Simulation summary

Crystal, Symmetry, Functional, Result
Ca2MnSbO6, P21/m, r²SCAN+U, first-neighbor distance r(Sb–O) 1.95 Å; first-neighbor distance r(Mn–O) 1.96 Å; first-neighbor distance r(Ca–O) 2.31 Å
Sn2SiS4, P2_1/c, r²SCAN+rVV10, first-neighbor distance r(Si–S) 2.10 Å; first-neighbor distance r(Sn–S) 2.65 Å
Bi2NiO6, P42/mnm, r²SCAN+U, first-neighbor distance r(Ni–O) 2.06 Å; first-neighbor distance r(Bi–O) 2.10 Å
Th3Au3Pb4, I-43d, DFT (r2SCAN), first-neighbor distance r(Au–Pb) 2.90 Å; first-neighbor distance r(Th–Au) 3.12 Å
Sr3Nb4O12, Im-3, DFT (r2SCAN), first-neighbor distance r(Nb–O) 2.00 Å; first-neighbor distance r(Sr–O) 2.71 Å
Ti8N5, P-4m2, DFT (r2SCAN), first-neighbor distance r(Ti–N) 2.00 Å
indium beta-alumina (InAl11O17), -, DFT (r2SCAN), first-neighbor distance r(Al–O) 1.71 Å; first-neighbor distance r(In–O) 2.91 Å
tetragonal scheelite BiVO4, -, DFT (r2SCAN), first-neighbor distance r(V–O) 1.72 Å; first-neighbor distance r(Bi–O) 2.43 Å
Cd3Se2S, Cc, r²SCAN+rVV10, first-neighbor distance r(Cd–S) 2.54 Å; first-neighbor distance r(Cd–Se) 2.63 Å
SrPb2O2Cl2, C2/m, r²SCAN+rVV10, first-neighbor distance r(Pb–O) 2.27 Å; first-neighbor distance r(Sr–O) 2.43 Å; first-neighbor distance r(Sr–Cl) 2.87 Å
SrIr, R-3m, r²SCAN+rVV10, NN Ir–Ir separation 2.49 Å; first-neighbor distance r(Sr–Ir) 3.21 Å
CuGa6Sb7Te8Cl24, P-1, r²SCAN+rVV10, first-neighbor distance r(Ga–Cl) 2.15 Å; first-neighbor distance r(Cu–Cl) 2.16 Å; first-neighbor distance r(Sb–Te) 2.87 Å
W17O47, P2/m, DFT (r2SCAN), first-neighbor distance r(W–O) 1.79 Å
La4CuO7, C2/m, DFT (r2SCAN), first-neighbor distance r(Cu–O) 1.91 Å; first-neighbor distance r(La–O) 2.29 Å
In8IrO8, Fm-3m, DFT (r2SCAN), first-neighbor distance r(In–O) 2.07 Å; first-neighbor distance r(In–Ir) 2.62 Å
TiNb4S8, P63/mmc, DFT (r2SCAN), first-neighbor distance r(Nb–S) 2.45 Å; first-neighbor distance r(Ti–S) 2.45 Å
AgSbCl6, C2/m, r²SCAN+rVV10, first-neighbor distance r(Sb–Cl) 2.39 Å; first-neighbor distance r(Ag–Cl) 2.67 Å
Y3TaO7, Cmcm, DFT (r2SCAN), first-neighbor distance r(Ta–O) 1.97 Å; first-neighbor distance r(Y–O) 2.19 Å
Ag3BiO4, P-43n, DFT (r2SCAN), first-neighbor distance r(Ag–O) 2.19 Å; first-neighbor distance r(Bi–O) 2.35 Å
TeSeO4, Cc, DFT (r2SCAN), first-neighbor distance r(Se–O) 1.69 Å; first-neighbor distance r(Te–O) 1.90 Å
Ti2AlO, P6_3/mmc, DFT (r2SCAN), first-neighbor distance r(Ti–O) 2.13 Å; first-neighbor distance r(Ti–Al) 2.77 Å
Na8GeAs4, Fd-3m, DFT (r2SCAN), first-neighbor distance r(Ge–As) 2.51 Å; first-neighbor distance r(Na–Ge) 2.97 Å; first-neighbor distance r(Na–As) 3.03 Å
CaGe3S4, Pm, r²SCAN+rVV10, first-neighbor distance r(Ge–S) 2.35 Å; first-neighbor distance r(Ca–S) 2.84 Å
ordered Sn0.875Ge0.125O2, Immm, DFT (r2SCAN), first-neighbor distance r(Ge–O) 1.92 Å; first-neighbor distance r(Sn–O) 2.02 Å